We ran LDA on r2SCAN geometries on the intrinsic stacking fault on (111) in GaP in F-43m (under 3% compressive strain along the plane's normal, counting the work against that constant stress) and found that its electron potential-energy step across the fault, towards the cation face is -0.023 eV.

When the single Shockley stacking fault (4,2) on (0001) in SiC in P63mc (6H polytype, Zhdanov numbers counted towards the Si face, under 3% compressive strain along the plane's normal, counting the work against that constant stress) is calculated with HSE06 on r2SCAN geometries, the electron potential-energy step across the fault, towards the cation face is 0.000 eV.

We ran LDA on r2SCAN geometries on the embedded four-layer slab with hexagonal stacking on (111) in aluminium antimonide (AlSb) in #216 (both faces together) and found that its electron potential-energy step across the fault, towards the cation face is 0.014 eV.

We ran HSE06 on r2SCAN geometries on the (0001) extrinsic stacking fault in gallium monoarsenide (GaAs) in #186 and found that its electron potential-energy step across the fault, towards the cation face is -0.008 eV.

We ran PBEsol on r2SCAN geometries on the coherent twin interface on the (111) plane in indium monophosphide (InP) in #216 (a rotation twin, under 3% compressive strain along the plane's normal, counting the work against that constant stress) and found that its electron potential-energy step across the fault, towards the cation face is 0.015 eV.

We ran PBEsol on r2SCAN geometries on the intrinsic stacking fault (ISF) on (111) in gallium mononitride (GaN) in #216 and found that its electron potential-energy step across the fault, towards the cation face is 0.164 eV.

We ran HSE06 on r2SCAN geometries on the I1 stacking fault on (0001) in beryllium monoxide (BeO) in #186 (under 3% compressive strain along the plane's normal, counting the work against that constant stress) and found that its electron potential-energy step across the fault, towards the cation face is -0.182 eV.

We ran PBEsol on r2SCAN geometries on the coherent twin interface on the (111) plane in indium monoarsenide (InAs) in #216 (a rotation twin, under 3% compressive strain along the plane's normal, counting the work against that constant stress) and found that its electron potential-energy step across the fault, towards the cation face is 0.015 eV.

When the intrinsic stacking fault (ISF) on (111) in aluminium arsenide (AlAs) in #216 (under 3% tensile strain along the plane's normal, counting the work against that constant stress) is calculated with PBEsol on r2SCAN geometries, the electron potential-energy step across the fault, towards the cation face is 0.035 eV.

When the I1 stacking fault on (0001) in aluminium nitride (AlN) in #186 is calculated with LDA on r2SCAN geometries, the electron potential-energy step across the fault, towards the cation face is -0.282 eV.

When the (111) extrinsic stacking fault in zinc monosulfide (ZnS) in #216 is calculated with HSE06 on r2SCAN geometries, the electron potential-energy step across the fault, towards the cation face is 0.029 eV.

We ran HSE06 on r2SCAN geometries on the (111) extrinsic stacking fault in boron nitride (BN) in #216 and found that its electron potential-energy step across the fault, towards the cation face is 0.088 eV.

When the intrinsic stacking fault (ISF) on (111) in indium monoantimonide (InSb) in #216 is calculated with HSE06 on r2SCAN geometries (remark: the cell has little or no gap), the electron potential-energy step across the fault, towards the cation face is 0.001 eV.

When the coherent twin interface on the (111) plane in gallium(III) antimonide (GaSb) in #216 (a rotation twin, under 3% compressive strain along the plane's normal, counting the work against that constant stress) is calculated with HSE06 on r2SCAN geometries, the electron potential-energy step across the fault, towards the cation face is -0.007 eV.

We ran HSE06 on r2SCAN geometries on the I1 stacking fault on (0001) in cadmium monosulfide (CdS) in #186 (under 2% compressive biaxial strain in the plane) and found that its electron potential-energy step across the fault, towards the cation face is -0.026 eV.

When the intrinsic stacking fault (ISF) on (111) in zinc telluride (ZnTe) in #216 (under 3% tensile strain along the plane's normal, counting the work against that constant stress) is calculated with PBEsol on r2SCAN geometries, the electron potential-energy step across the fault, towards the cation face is -0.018 eV.